Compound	Space group	Case	Functional	Result
Mg4Sc5Al	P4/mmm	(110) surface, 5.0 Å film	PBEsol	density of states within about 0.2 eV of the Fermi level 1.501 states/eV per atom
scandium aluminum niobium oxide (Sc2AlNbO7)	Cm, #8	neutral antisite Nb on the Sc sublattice, relative to the pure elements, supercell of 33 atoms	r²SCAN	formation energy 4.48 eV
Cd6SSe4Te	Cm, #8	neutral H interstitial defect, relative to the pure elements, supercell of 36 atoms	r²SCAN+D3(BJ)-ATM	formation energy 1.85 eV
intermetallic Pt2Au13	P-1, #2	-	r²SCAN	lattice constant a 5.033 Å; lattice constant b 7.090 Å; lattice constant c 7.631 Å
intermetallic MgYSc2Zn4(10-10) slab	R-3m, #166	6.8 Å thin film	PET-MAD-S 1.6 (machine-learned potential)	surface energy 1.34 J/m2
cesium lithium mercury selenide (CsLiHgSe2)	I-4m2, #119	-	PBEsol	volume 27.6 Å³/atom
B8P6SbAs	Amm2, #38	-	GFN1-xTB (tight binding)	Vickers hardness (empirical estimate) 18.84 GPa; longitudinal speed of sound in a polycrystal 9.108 km/s; transverse speed of sound in a polycrystal 5.687 km/s; elastic Debye temperature 801.3 K
zirconium tungsten oxide (ZrW2O8)	P-3m1, #164	-	r²SCAN+D3(BJ)	formation energy -2.65 eV/atom